GaN, iron-germanium pair (Fe_Ga–Ge_Ga), charge +1, spin 5/2, about Cs symmetry, nucleus: Ga with 4 N at 1.93 to 1.99 Å, 3.18 Å from the atom with the most spin, mean of 2 alike by PBEsol on HSE06 geometries (remark: the isotropic part lacks core polarization) => isotropic ⁶⁹Ga hyperfine coupling a 11.1 MHz, axial ⁶⁹Ga hyperfine coupling b (A∥ = a + 2b) 1.30 MHz
monoclinic Ga2O3, calcium-chlorine pair (Ca_Ga–Cl_O), charge +1, spin 1/2, on the O site with 3 Ga at a mean 1.91 Å and the Ga site with 6 O at a mean 2.00 Å, about C1 symmetry, nucleus: Ga with 4 O at 1.83 to 1.87 Å, 4.32 Å from the atom with the most spin by r²SCAN on HSE06 geometries (remark: the isotropic part lacks core polarization; in a test radical the isotropic part was over 25% off the all-electron value) => isotropic ⁶⁹Ga hyperfine coupling a -10.6 MHz, axial ⁶⁹Ga hyperfine coupling b (A∥ = a + 2b) 1.51 MHz